CuSn2GaO4 (C2/m), +3% [001] uniaxial strain, lateral dimensions fixed
functional: DFT-HSE06
theoretical electronic band gap: 2.11 eV